Simulation summary

[DFT-HSE06] cubic yttria, hafnium atom occupying an yttrium lattice site adjacent to an interstitial hydrogen atom, charge -1, spin 1/2, on the Y site with 6 O at a mean 2.28 Å, about C1 symmetry, nucleus: Y with 6 O at 2.24 to 2.39 Å, 3.81 Å from the atom with the most spin (remark: hardly checked against measurements for such a metal; the orbital term is left out, and may be large; the isotropic part lacks core polarization): isotropic HFCC of ⁸⁹Y = -21.9 MHz, ⁸⁹Y dipolar hyperfine coupling constant T (A∥ = A_iso + 2T) = -2.68 MHz